Computed values

Mg$_5$Sc$_4$ (I4/mmm), In substitutional on Mg (next to 8 Mg and 4 Sc), 5% In by MN12-SX -> density of states within about 0.4 eV of the Fermi level 0.764 states/eV per atom
LaIr2Ge (I41/amd) by DFT-r2SCAN -> density of states within about 0.4 eV of the Fermi level 0.380 states/eV per atom
HfTiMoNi (P4mm), neutral Hf vacancy, 32-atom cell by optPBE-vdW -> density of states within about 0.4 eV of the Fermi level 0.945 states/eV per atom
2Ha-tantalum(IV) selenide by DFT (LDA) -> density of states within about 0.4 eV of the Fermi level 0.665 states/eV per atom
RuCo$_5$Cu$_2$ (P$\bar{6}$m2) by DFT-HSE06 -> density of states within about 0.4 eV of the Fermi level 0.454 states/eV per atom, spin polarisation near the Fermi level -42.33 %, largest spin moment on one atom 2.080 μB
Y3Sn7 (Cmmm), neutral Sn vacancy (site 2 of 4), 30-atom cell by r2SCAN+D3(BJ)-ATM -> density of states within about 0.4 eV of the Fermi level 0.419 states/eV per atom
LaCoGe$_2$Si (Fmm2) by DFT-PBEsol -> density of states within about 0.4 eV of the Fermi level 0.370 states/eV per atom, shear modulus (Hill average) 67.92 GPa, Young's modulus (Hill average) 169.7 GPa, Poisson's ratio (Hill average) 0.249, longitudinal speed of sound in a polycrystal 5.378 km/s, transverse speed of sound in a polycrystal 3.107 km/s
Co$_{17}$NiP$_9$ (Cm) by optB88-vdW -> density of states within about 0.4 eV of the Fermi level 0.937 states/eV per atom, spin polarisation near the Fermi level -43.99 %, largest spin moment on one atom 0.883 μB
NbWRu2O8 (Pmmm), neutral Ru vacancy (V_Ru) (site 1 of 2), 36-atom simulation cell by DFT-r2SCAN -> density of states within about 0.4 eV of the Fermi level 0.516 states/eV per atom
In$_5$Al (Cmmm), neutral In vacancy (site 1 of 3), 36-atom cell by DFT-HSE06 -> density of states within about 0.4 eV of the Fermi level 0.415 states/eV per atom
BaPd$_2$P$_4$ (I4/mmm), S substitutional on P, 1 in 16 by MN15-L -> density of states within about 0.4 eV of the Fermi level 0.235 states/eV per atom
Y2Hf3TiRh6 (I4mm) by DFT-PBEsol -> density of states within about 0.4 eV of the Fermi level 0.785 states/eV per atom, energy of mixing from YHf2Rh3 and YTi2Rh3 in the P4/mmm structure 9.531 meV/atom